r2SCAN+rVV10 predicts that an O atom (in C2H4O; bonded to C, and to Si of the surface) of reacted MeCHO (inserted into a surface Si-O bond) on dried amorphous SiO2, with strained, exposed Si and 1.4 free OH per nm² (coverage 0.69 per nm²) (remark: one small patch, and a learned potential made the glass; the surface is metastable, as it has a lower form; other products may be lower) has a d(O–C) of 1.43 Å, a distance from adsorbate O to the bonded surface Si atom of 1.63 Å and a vertical offset Δz from the highest non-H atom of the pre-adsorption surface of -1.7 Å.